Q: What does DFT-PBEsol give for ZrWMo2Si8 (space group P4/mmm)?
A: The mean density of states in a window of roughly ±0.4 eV centred on EF is 0.219 states/eV per atom, the Voigt–Reuss–Hill shear modulus is 159.2 GPa, the isotropic Young's modulus in the Voigt–Reuss–Hill (VRH) scheme is 375.6 GPa, the elastic stiffness c11 is 353.6 GPa, the elastic stiffness c12 is 120.6 GPa and the elastic stiffness c13 is 98.75 GPa.

Task: estimate the BEEF-vdW result for monoclinic YScSeS (space group Pm, no. 6).
Answer: mean density of states in a window of roughly ±0.4 eV centred on EF 0.474 states/eV per atom and excess enthalpy over a mechanical mixture of R3m YScSe₂ and R3m YScS₂ 7.065 meV/atom

Q: What does DFT-PBEsol give for monoclinic Ni₃Cu₂Pt (space group C2/m, no. 12)?
A: The mean density of states in a window of roughly ±0.4 eV centred on EF is 1.269 states/eV per atom, the spin polarisation near the Fermi level is -36.77 %, the Voigt–Reuss–Hill shear modulus is 79.38 GPa, the isotropic Young's modulus in the Voigt–Reuss–Hill (VRH) scheme is 212.1 GPa, the largest normal-mode wavenumber at the simulation cell's Brillouin-zone center is 279.4 cm^-1 and the maximum site-projected spin moment is 0.496 μB.

Task: estimate the DFT (LDA) result for triclinic WAlS₃O (space group P-1, no. 2).
Answer: mean density of states in a window of roughly ±0.4 eV centred on EF 0.346 states/eV per atom